Compound; Case; Functional; Remark; Hf 4f7/2 binding energy (referenced to the vacuum level of the adsorbate-free surface, calibrated to one measured line) [eV]
bare, unpassivated (001) surface of the monoclinic polymorph of HfO₂; "surface Hf atom (bonded to 6 O; 0.9 Å below the adsorbate-free surface's top heavy atom) beside reacted BF3 (split into BF2 (on Hf and O) and F (on Hf)), at a coverage of 0.95/nm²"; PBEsol ΔSCF on r2SCAN+rVV10 geometries; "its lab check passed, but had no case like this; the surface is metastable, as it has a lower form; its calibration, in a metal, may not carry over; other products may be lower; less sure for a transition metal in a compound"; 21.91